DFT results

C$_{16}$H$_{15}$BrCl$_{3}$NO$_{2}$ (P$\bar{1}$) by hybrid DFT (HSE06) → calculated band gap 2.9 eV
YPt (Cmcm) by DFT (r2SCAN) → calculated band gap 0.0 eV